Calculated properties

With vdW-DF-cx, we obtain for Ru2Si (#62) a near-Fermi-level density of states (DOS, window half-width ≈ 0.4 eV) of 0.797 states/eV per atom.
With mTASK, we obtain for Ag2Cu (P3m1) a near-Fermi-level density of states (DOS, window half-width ≈ 0.4 eV) of 0.241 states/eV per atom.
With DFT-r2SCAN, we obtain for a (110) slab of Sc3Ru2Ni (#123) (film thickness 9.0 Å) a work function Φ of 4.02 eV.
With rVV10, we obtain for a two-dimensional structure of SnPO3F (stannous monofluorophosphate) (#14) (2-layer slab) a calculated band gap of 3.42 eV.